DFT results

zinc-blende GaBi
functional: DFT-r2SCAN
DOS within ~0.4 eV of E_F: 0.087 states/eV per atom

MnMo5Ru2C4N4 (space group P-3m1, trigonal), widely separated impurity pair
functional: r2SCAN+SOC
DOS within ~0.4 eV of E_F: 0.559 states/eV per atom

AgSnBi (space group F-43m, cubic), neutral Sn antisite on the Ag site, supercell of 24 atoms
functional: MGGAC
DOS within ~0.4 eV of E_F: 0.354 states/eV per atom

Y4Rh3Pd (space group P4/mmm, tetragonal)
functional: DFT-HSE06
DOS within ~0.4 eV of E_F: 0.440 states/eV per atom

Sc3Ir2Cu (space group P4/mmm, tetragonal), neutral Sc antisite on the Ir site, supercell of 24 atoms
functional: DFT-r2SCAN
DOS within ~0.4 eV of E_F: 0.554 states/eV per atom

Sc4CuC2Sb (space group P-6m2, hexagonal), Sn atom occupying a Sb lattice site, 1 out of 4
functional: optB88-vdW
remark: doubtful: the cells may differ in a second way, such as a distortion that only some of them made, so their differences needn't come from the stated change
DOS within ~0.4 eV of E_F: 0.503 states/eV per atom

La4SnSbSe2 (space group P2/m, monoclinic), neutral missing Sn atom, supercell of 32 atoms
functional: DFT-HSE06
DOS within ~0.4 eV of E_F: 0.352 states/eV per atom

Ti2AlN (space group R3m, rhombohedral)
functional: optB88-vdW
DOS within ~0.4 eV of E_F: 0.470 states/eV per atom

hexagonal PtSn, Na atom occupying a Sn lattice site, 1 out of 16
functional: r2SCAN+D3(BJ)-ATM
DOS within ~0.4 eV of E_F: 0.334 states/eV per atom

TiCr3CuTe8 (space group R3m)
functional: DFT-HSE06
DOS within ~0.4 eV of E_F: 0.288 states/eV per atom
spin polarization near E_F: 14.65 %
largest on-site spin moment: 3.349 Bohr magnetons
enthalpy of mixing ΔH_mix from the F-43m end members Ti4CuTe8 and Cr4CuTe8: -14.26 meV atom⁻¹

Ag3AsO4 (space group P-43n, cubic), Ga atom occupying an As lattice site, 1 out of 4
functional: DFT-PBEsol
DOS within ~0.4 eV of E_F: 0.431 states/eV per atom

Ti2TaSn (space group P42/mmc)
functional: DFT-PBEsol
DOS within ~0.4 eV of E_F: 1.389 states/eV per atom

MgSc2Br6 (space group C2/m, monoclinic), neutral missing Sc atom, supercell of 27 atoms
functional: rVV10
DOS within ~0.4 eV of E_F: 0.471 states/eV per atom

MgCdHg2Te4 (space group P4mm, tetragonal)
functional: LAK
DOS within ~0.4 eV of E_F: 0.414 states/eV per atom

TaNbW2 (space group F-43m, cubic), Zr atom occupying a Nb lattice site, 1 out of 8
functional: MS0
DOS within ~0.4 eV of E_F: 0.732 states/eV per atom

Ir8Ni (space group Immm)
functional: DFT-HSE06
DOS within ~0.4 eV of E_F: 0.811 states/eV per atom

Zr3Co2Au (space group P4/mmm, tetragonal), neutral Zr antisite on the Co site, supercell of 24 atoms
functional: N12
DOS within ~0.4 eV of E_F: 1.087 states/eV per atom
spin polarization near E_F: 0.14 %
cell spin magnetic moment: 0.390 Bohr magnetons
largest on-site spin moment: 0.152 Bohr magnetons

Ta2Nb4CN5 (space group C2/m, monoclinic), neutral C antisite on the N site (next to 5 Nb and 1 Ta), supercell of 36 atoms
functional: r2SCAN+SOC
DOS within ~0.4 eV of E_F: 0.294 states/eV per atom

VCr2Pt8 (space group Immm, orthorhombic)
functional: vdW-DF2
DOS within ~0.4 eV of E_F: 0.835 states/eV per atom
spin polarization near E_F: 23.37 %
largest on-site spin moment: 2.402 Bohr magnetons

Sr3Au2Al7 (space group C2/m)
functional: DFT-PBEsol
DOS within ~0.4 eV of E_F: 0.427 states/eV per atom

Ru3PtNi3Ge4 (space group P3m1, trigonal), neutral O interstitial, supercell of 33 atoms
functional: DFT-r2SCAN
DOS within ~0.4 eV of E_F: 0.619 states/eV per atom

Y7Pt2Se2 (space group Imm2, orthorhombic), neutral missing Y atom (next to 2 Pt and 2 Se), supercell of 33 atoms
functional: HISS
DOS within ~0.4 eV of E_F: 0.554 states/eV per atom

ScRh6Ga5 (space group C2/m, monoclinic)
functional: HSE12
DOS within ~0.4 eV of E_F: 0.207 states/eV per atom

Bi3Se4 (space group R-3m, rhombohedral), S atom occupying a Se lattice site (6-fold site), 1 out of 16
functional: rVV10
DOS within ~0.4 eV of E_F: 0.403 states/eV per atom

Nb3In (space group Pm-3n), Ta substituting for Nb, 1 in 24
functional: DFT-r2SCAN
remark: doubtful: the cells may differ in a second way, such as a distortion that only some of them made, so their differences needn't come from the stated change
DOS within ~0.4 eV of E_F: 1.177 states/eV per atom

TiV2Cr (space group P4/mmm), neutral Cr-on-Ti antisite, 32-atom cell
functional: SOGGA11
DOS within ~0.4 eV of E_F: 1.439 states/eV per atom

HfNi2B2 (space group I4/mmm, tetragonal)
functional: v2-sregTM
DOS within ~0.4 eV of E_F: 0.537 states/eV per atom

ZnAl (space group P4/nmm, tetragonal), neutral missing Zn atom, supercell of 32 atoms
functional: DFT (LDA)
remark: doubtful
DOS within ~0.4 eV of E_F: 0.361 states/eV per atom

Mg2La3Ag (space group P4/mmm, tetragonal), Cu atom occupying an Ag lattice site, 1 out of 4
functional: DFT-PBEsol
DOS within ~0.4 eV of E_F: 1.028 states/eV per atom

YCu2P2 (space group P4/nmm, tetragonal)
functional: PBEsol+SOC
DOS within ~0.4 eV of E_F: 0.254 states/eV per atom

TaNb6 (space group I4/mmm, tetragonal), neutral missing Ta atom, supercell of 35 atoms
functional: OFR2
DOS within ~0.4 eV of E_F: 1.369 states/eV per atom

Ta2V3Co (space group R-3m, rhombohedral)
functional: DFT-HSE06
DOS within ~0.4 eV of E_F: 0.777 states/eV per atom